We ran r²SCAN + SOC on holes in KAu(SO4)2 (space group C2/c, monoclinic) (remark: The holes are so heavy that they may hop rather than move in bands, which the calculation assumes) and found that its peak τ-scaled power factor σS²/τ at room temperature is 11 ×10¹⁰ W/(m K² s), its peak τ-scaled power factor σS²/τ at 600 K is 13 ×10¹⁰ W/(m K² s) and its peak τ-scaled power factor σS²/τ at 900 K is 13 ×10¹⁰ W/(m K² s).

When electrons as charge carriers in Y2Ru3Ge5 (space group Ibam, orthorhombic) is calculated with r²SCAN + SOC (remark: The undoped crystal's own electrons and holes change the coefficient by 10 μV/K or more up to 10²¹ per cm³ at 300 K, up to 10²¹ at 600 K and up to 10²¹ at 900 K, and the second set's often at heavier doping and lower temperature too. Those values, of which some even have their sign reversed, hang on the overlap, and on giving electrons and holes the same relaxation time. HSE06 gives these bands no gap), the S (300 K, doping 1e+18 cm⁻³) is 6 uV/K, the S (300 K, doping 1e+19 cm⁻³) is 5 uV/K, the S (300 K, doping 1e+20 cm⁻³) is -7 uV/K and the S (300 K, doping 1e+21 cm⁻³) is -19 uV/K.

We ran r²SCAN + SOC on electrons in Sr2ZnTeO6 (space group C2/m) and found that its S (900 K, doping 1e+18 cm⁻³) is -506 uV/K, its S (900 K, doping 1e+19 cm⁻³) is -310 uV/K and its S (900 K, doping 1e+20 cm⁻³) is -134 uV/K.

When Cd3SeS2 (space group Fdd2) is calculated with r²SCAN+rVV10 and r²SCAN, the k²_max (thickness-shear mode) is 4.4 %, the maximum effective transverse piezoelectric coefficient e31,f is 0.34 C m⁻² and the maximum harvesting FOM (e31,f)²/(ε_0ε_r) is 1.4 GPa.

We ran r2SCAN on BaCaTi2O6 (space group Amm2) (remark: signs depend on the cell's orientation) and found that its Pockels tensor component r42 is -16.6 pm/V, its Pockels tensor component r51 is -16.5 pm/V, its Pockels tensor component r23 is -6.78 pm/V, its Pockels tensor component r13 is -6.58 pm/V and its Pockels tensor component r33 is -2.88 pm/V.

When electrons as charge carriers in Li3Zn2SbO6 (space group C2/m, monoclinic) is calculated with HSE06 + SOC, the S (900 K, doping 1e+18 cm⁻³) is -527 uV/K, the S (900 K, doping 1e+19 cm⁻³) is -330 uV/K and the S (900 K, doping 1e+20 cm⁻³) is -150 uV/K.

When sperrylite (PtAs2) (at 300 kelvin) is calculated with r2SCAN, the median mean free path of heat-carrying phonons is 180 nm, the v_median of heat-carrying phonons is 2.7 km s⁻¹ and the median lifetime of heat-carrying phonons is 58 ps.

When NaH6TeO6F (space group R3, rhombohedral) (at 300 kelvin) is calculated with r²SCAN+rVV10, the 100 × F_cubic/F_harmonic at classical thermal displacements is 20, the percent 4-phonon contribution to τ⁻¹ of heat-carrying phonons is 14 and the tunnelling contribution as a percentage of thermal conductivity is 15.